With r²SCAN on r²SCAN+rVV10 geometries, we obtain for a Si atom (in C8H11O2Si; bonded to 2 O and C, and to O of the surface) of reacted SiPh(OMe)3 (split into C8H11O2Si (on O) and CH3O (on Si)) on dried amorphous SiO2 surface with strained, exposed Si and a free OH density of 1.4 nm⁻² (coverage 0.69 per nm²) (remark: one small patch, and a learned potential made the glass; the surface is metastable, as it has a lower form; other products may be lower) a ground-state q_Bader(Si) of 3.12 e, a Bader charge of Si with the core hole (hole charge included) of 3.02 e and an increase in the adsorbate's Bader electron population with the core hole (an overestimate of the charge transfer) of 0.19. With r²SCAN+rVV10, we obtain for the reaction Cl* + H* → HCl(g) (recombinative desorption) at facing atoms of two dimer rows (Si-Cl and Si-H) on otherwise H-covered Si(001)-2×1 (2.36 nm² cell) (remark: not checked against measurements) a reaction energy to the separated products of 3.19 eV. With transition-state theory on optB88-vdW//r²SCAN+rVV10, we obtain for the reaction Mo(NMe2)4 → Mo(NMe2)3* + NMe2* (Mo(NMe2)4 = tetrakis(dimethylamido)molybdenum) at a full inhibitor layer of (dimethylamino)trimethylsilane (bound by SiMe3(NMe2) → SiC5H14N* + ½ H2; 2.0 per nm²), less one molecule per cell, on bare W(110) surface (1.48 nm² cell, gas at 10 Pa) (remark: not checked against measurements; the product can fall back, so it assumes a further step that takes 1 s; with estimated vibrations) a log10 of net reaction events per site per second at 150 °C, disregarding competing reactions of -3.9, a log10 of net reaction events per site per second at 250 °C, disregarding competing reactions of -3.0 and a log10 of net reaction events per site per second at 350 °C, disregarding competing reactions of -2.3. Calculations on substitutional magnesium on the boron site in Al7BN8 (Cm, No. 8) (an ordered alloy) with r²SCAN yield a nearest-neighbour distance d_NN of Mg (neighbour: N), charge 0 of 2.02 Å, a Mg dopant offset from the lattice site at q = 0 of 0.18 Å, a nearest-neighbour distance d_NN of Mg (neighbour: N), charge -1 of 2.05 Å and a Mg dopant offset from the lattice site at q = -1 of 0.11 Å. With PBE0-D3(BJ)/SMD//B3LYP-D4, we obtain for the aqueous-phase F⁻ attack that cleaves the Si–N bond of the SiN_x model cluster Si(NHSiH3)(NH2)2-NH2 (3 further explicit waters, etchant at 1 mol/L, associative path) (remark: this method missed its lab check) a Gibbs free energy of association of the separated reactants into the reactant complex at 25 °C of 20.9 kJ/mol, a G_rel of the 1st TS (forming Si–F bond, 25 °C, zero at separated reactants) of 70.5 kJ/mol, a relative free energy ΔG of the adduct IM1 at 25 °C (separated reactants taken as zero) of 42.2 kJ/mol, a relative Gibbs energy of TS2 (hydrogen transfer, 25 °C, separated reactants as zero) of 43.0 kJ/mol, a ΔG(separated reactants → adduct Int2) at 25 °C of 35.1 kJ/mol and a ΔG(separated reactants → Si-N cleavage TS3) at 25 °C of 57.9 kJ/mol. Calculations on the reaction Hf(HCOO)3* + F* → Hf vacancy + HfF(HCOO)3(g) at a top Hf atom (originally bonded to 6 F) on amorphous HfF4 (1.39 nm² cell) with r²SCAN+rVV10 (remark: not checked against measurements; one site of one small amorphous model) yield a desorption energy of the volatile etch product of 3.96 eV. With r²SCAN+rVV10, we obtain for cerium-doped Hf0.5Zr0.5O2, monoclinic P21/c polymorph, 6.25% cation-site doping (clamped to the polar phase's (001) plane at -1% biaxial strain, in its own lowest orientation, one quasi-random Hf15Zr15Ce2O64 cell) (remark: not checked against measurements) an energy relative to the polar orthorhombic Pca2_1 film of -15.9 meV per formula unit. Calculations on the gas-phase dissociative ionization e⁻ + Nb(NtBu)(OH)2 → Nb(OH)2 + NtBu⁺ (rearranged) + 2 e⁻ with B2GP-PLYP-D3(BJ)//ωB97X-D3(BJ) (remark: not checked against measurements) yield a 0 K thermochemical limit for the reaction of 11.45 eV. With PBE0-D3(BJ)//ωB97X-D3(BJ), we obtain for the gas-phase dissociation TiCpBr3 → TiCpBr2 + Br (remark: not checked against measurements) a bond dissociation energy at 0 K of 2.92 eV. Calculations on the decomposition of surface-bound SiHCl to surface-bound SiH and chlorine adatom on Ru(0001) with rev-vdW-DF2 (remark: this method missed its lab check; the barrier may be far too high, as the path may not begin at the reactant's lowest pose) yield an E_a from the adsorbed reactant of 0.34 eV. Calculations on the reaction O-H* + O-Hf(MeCp)2(OMe)* → (O)2Hf(MeCp)2* + MeOH (later ligand exchange; following O-H* + Hf(MeCp)2Me(OMe) → O-Hf(MeCp)2(OMe)* + CH4; the grafted Hf is bonded to one O of the surface) on hydroxylated monoclinic HfO2(-111) with 2.3 terminal and 2.3 bridging OH/nm² (1.31 nm² cell) with RPBE//r²SCAN+rVV10 (remark: not checked against measurements) yield a reaction energy to separated products at the most favourable site found of 0.73 eV. With r²SCAN-D4//ωB97X-D3(BJ), we obtain for the formation of MoH(NH2)I4 from MoI4 and NH3 by gas-phase oxidative addition (remark: the same calculation in ωB97M-V missed its lab check on transition metals' reaction enthalpies) a H(products) − H(reactants) at 298 K of 74.1 kJ/mol. Calculations on the γ-line for a rigid shift of 1/2[1-10] on the (111) plane of zinc monosulfide (F-43m, No. 216) (in the shuffle set, under 3% tensile strain along the plane's normal, counting the work against that constant stress) with PBEsol on r²SCAN geometries (remark: not checked against measurements) yield an unstable stacking fault energy γ_usf with relaxation only normal to the slip plane of 928 mJ/m². With ωB97X-D3(BJ), we obtain for gaseous NbH((CH3)3CNH)(N(CH3)2)3 a dipole moment of 1.88 D. With scalar-relativistic PBE0, we obtain for a two-atom system of uncharged Br and Te in free space (lowest electronic state found, relative to the separate atoms) (remark: not checked against measurements) an interaction energy at a separation of 2.2 Å of -1.843 eV and an interaction energy at a separation of 2.4 Å of -2.481 eV. Calculations on a two-atom system of uncharged He and Os in free space (lowest electronic state found, head-on collision, by centre-of-mass energy) with scalar-relativistic CCSD(T) (remark: not checked against measurements; lacks spin-orbit coupling, which matters here) yield a r_min(E = 1 eV) of 1.891 Å, a r_min(E = 3 eV) of 1.376 Å, a r_min(E = 10 eV) of 1.113 Å, a r_min(E = 30 eV) of 0.896 Å and a r_min(E = 100 eV) of 0.662 Å. With BEEF-vdW on rescaled rev-vdW-DF2 geometries, we obtain for the Al_Rh substitutional defect 0.8 Å beneath the Si-terminated MnP-type RhSi(011) surface (axes b < a < c) (remark: the same calculation in rev-vdW-DF2 missed its lab check on pure metals) a formation energy of substitutional Al on the Rh site (referenced to the elemental solids) of 1.19 eV and a segregation energy E_seg with respect to the same type of site at a depth of 3.3 Å (negative if this site is favoured) of -0.29 eV. With r²SCAN+rVV10, we obtain for the reaction Si-Si + HCl → Si-Cl + H-Si of one molecule with one Si-Si bond in hydrogenated amorphous silicon carbide (SiC:H) with 42% H (modelled as Si40C44H60) (at one 2.39 Å bond picked as typical, with the attacked Si bonded to 1 H, 2 C and 1 Si, and the leaving Si to 2 C and 2 Si at angles of 95°, 115° and 130° to the bond, with the molecule beside it, before it reacts) (remark: the glass is a bond-switching model) a Bader charge on the attacked Si atom of 2.02 e, a partial charge (Bader) on the leaving Si of 1.65 e, a Bader charge on the Cl atom of the molecule of -0.32 e and a net Bader charge on the transferring H of 0.30 e. Calculations on the gas-phase dissociative electron attachment e⁻ + RuCpMe → RuMe + Cp⁻ with CCSD(T)//ωB97X-D3(BJ) (remark: not checked against measurements; some of this molecule's thresholds have a large triples correction) yield a 0 K thermochemical limit for the reaction of 2.43 eV. With PBE0-D3(BJ), we obtain for gaseous As(NHMe)3 a dipole moment of 0.83 D, an E_HOMO of -6.18 eV, a computed ΔE_HOMO-LUMO of 5.98 eV, a zero-point energy (ZPE) of 429.9 kJ/mol, a S° at T = 298 K of 429 J/(mol K) and a wavenumber of the strongest IR-active mode in the harmonic approximation of 2990 1/cm. With GGA-PBEsol, we obtain for Y3Ni4B4C3 (I4/mmm, No. 139) (r2SCAN structure) a v_F (Fermi-surface average) of 4.12 ×10⁵ m/s. Calculations on an O vacancy with added H near the interface of orthorhombic Hf0.5Zr0.5O2(100) on amorphous SiO2 (0.7 Å into the orthorhombic Hf0.5Zr0.5O2 from interface 1) with HSE06 (remark: one site in one model; not checked against measurements) yield a binding energy (positive if bound) relative to interstitial H 6.2 Å into the orthorhombic Hf0.5Zr0.5O2 (Fermi level at the CBM of orthorhombic Hf0.5Zr0.5O2) of 0.42 eV. Calculations on gaseous Ti(NH2)2 (name: diamidotitanium) with CCSD(T)//ωB97X-D3(BJ) (remark: not checked against measurements; spin-contaminated) yield a vertical EA of 0.46 eV, an AEA of 0.53 eV and a VDE (anion) of 0.53 eV. Calculations on Mn on C's site in 4H-SiC (P63mc) (4H polytype, quasi-cubic (k) C site, charge +2, 3 unpaired electrons, Mn relaxed off the site, like an interstitial beside a vacancy, no free-carrier scattering, 1e20 defects/cm³, averaged over directions) with r²SCAN + T-matrix and Boltzmann transport (remark: this method missed its lab check on dopants that give free carriers; leaves out scattering by the defect's spin or reorientation) yield a lattice thermal conductivity κ_L at 300 K in the mass-only approximation for defect scattering of 239 W m-1 K-1. Calculations on single Co adatom on a free-standing pristine 1H-NbS2 monolayer (where it lands, in a periodic sheet of 48 atoms) with rev-vdW-DF2 yield a work function of the atom-bearing side of 6.01 eV. With rev-vdW-DF2//r²SCAN+rVV10, we obtain for the reaction SiHSiH3(g) + H* → SiH2(SiH3)* (insertion in a surface bond) at a surface Ge atom on H-passivated Ge(110) (1.36 nm² cell) (remark: not checked against measurements; a structure isn't fully relaxed) an energy of reaction, from isolated reactants to product of -2.86 eV. With B2GP-PLYP-D3(BJ)//ωB97X-D3(BJ), we obtain for gaseous RuMeCl2⁺ (triplet, cation of: dichloro(methyl)ruthenium) (remark: the singlet is spin-contaminated, so the true gap is probably about twice this; a ground state's spin is unsure) a singlet energy relative to the triplet (without ZPE) of 0.28 eV. Calculations on the surface reaction AlH(CH3)2Cl* + RuCl3* ⟶ Ru(CH3)Cl3* + AlH(CH3)Cl* on the Al-terminated RuAl(100) slab with RPBE//rev-vdW-DF2 (remark: this method puts whole depositions too far uphill; a bond is so stretched that an adsorbate may be little more than its pieces) yield a reaction energy relative to isolated adsorbed species, without coadsorbate interactions of -0.24 eV. Calculations on a shorted capacitor of wurtzite GaN (0001) between Co(0001) electrodes (8 cation planes thick, hcp Co strained to fit the film, abrupt single-domain model) with LDA on r²SCAN+rVV10 geometries (remark: the same calculation in r2SCAN+rVV10 missed its lab check; an electrode reconstructed; includes any change in the interface's bonding) yield a change in electron Schottky barrier height on polarization reversal (P away from minus toward the electrode) of -0.42 eV. With B2GP-PLYP-D3(BJ)//ωB97X-D3(BJ), we obtain for gaseous CHF2CHF (name: 1,2,2-trifluoroethyl radical) an adiabatic ionization energy (AIE) of 9.28 eV. With DD-PBE0 on HSE06 geometries, we obtain for Mg on Si's site in β-Si3N4 (P63/m) (charge 0, spin 1, about Cs symmetry, nucleus: Si with 4 N at 1.72 to 1.73 Å, 4.12 Å from the atom with the most spin, mean of 3 alike) (remark: the isotropic part lacks core polarization) an isotropic hyperfine constant a(²⁹Si) of 13.7 MHz and a ²⁹Si anisotropic hyperfine parameter b (with A∥ = a + 2b) of 0.15 MHz. Calculations on CNH* dissociation into NH* and C* on the Ni/Si-terminated NiSi(111) surface with rev-vdW-DF2 yield a d(C–N) at the transition state for the bond being cleaved of 1.92 Å, a modulus of the imaginary harmonic frequency of the transition structure on a rigid slab of 415 1/cm, a net adsorbate charge at the transition state from Bader analysis of -2.67 e and a ZPE difference between transition state and initial state of -0.05 eV.